DFT results

glassy Ga2O3, reaction Ga-O + NH3 → Ga-NH2 + H-O of one molecule with one Ga-O bond, molecule still intact beside one typical 1.88 Å bond, original first shell of the target Ga: 4 O, of the leaving O: 3 Ga at 123° and 136° to the bond by r2SCAN+rVV10 (remark: a learned potential made the glass; other bonds change too) → Bader charge on the attacked Ga atom 1.92 e, net atomic charge of the leaving O from Bader analysis -1.32 e, QTAIM charge of the molecule's N atom -1.39 e, Bader charge on the transferred H atom 0.49 e